First-principles data

With hybrid DFT (HSE06), we obtain for Sr2BaTeSeS [P1] (SL with (m, n) = (2, 2)) a crystallographic density Dx of 4.503 g cm⁻³, a ⟨dNN⟩ of 3.115 Å, an a-axis length of 7.932 Å, a unit-cell parameter b of 7.939 Å, a length of lattice vector c of 15.14 Å and an average distance from S to its 6 nearest neighbors of 3.164 Å.
Calculations on NbTaB4 [P6/mmm] (SL with (m, n) = (1, 1)) with DFT-PBEsol yield a C44 of 232.9 GPa, a polycrystalline Poisson's ratio ν (Hill average) of 0.217, an isotropic aggregate VP of 7.865 km/s, a transverse wave speed cT in a polycrystalline solid of 4.728 km/s and a θD^el of 746.7 K.
With AM05, we obtain for Ta2AsP [Cm] a ΔEf of -0.81 eV per atom.
Calculations on NbAsP [Cm] with PET-OMAD-S (machine-learned potential) yield an average volume per atom of 16.7 Å3/atom.
Calculations on InScN2 [Cmmm] (SL with (m, n) = (1, 1)) with B1WC yield a photon energy at which the absorption coefficient reaches 10 μm⁻¹ of 3.877 eV, a power reflection coefficient at 589 nm of 17.61 %, a refractive index at 589 nm of 2.446, an extinction coefficient at 589 nm of 0.000, a refractive index at 193 nm of 2.878 and an extinction coefficient at 193 nm of 2.043.
With hybrid DFT (HSE06), we obtain for NiAs-type titanium monosulphide a density of states N(E) averaged over approximately EF ± 0.4 eV of 0.357 states/eV per atom.
Calculations on TiZrMg2O6 [R3] (SL with (m, n) = (2, 2)) with MS-B86bl (remark: doubtful) yield a hole conductivity effective mass (directional harmonic mean) of 2.119 mₑ.
Calculations on TiS2 [I-42d] with DFT (r2SCAN) yield a crystallographic density Dx of 2.399 g cm⁻³, a ⟨dNN⟩ of 2.271 Å, an a-axis length of 5.551 Å, a length of lattice vector c of 10.06 Å and an average distance from Ti to its 4 nearest neighbors of 2.271 Å. Experiment gives TiS2 (CdI2 type, P-3m1) a density of 3.242 g/cm³ (single crystal, measured density).